{"formula": "cuprous sulfate (Cu2SO4)", "sg": "Fddd", "xc": "r2SCAN+rVV10", "mean Bader charge (Cu) [e]": 0.72, "mean Bader charge (S) [e]": 4.06, "mean Bader charge (O) [e]": -1.38}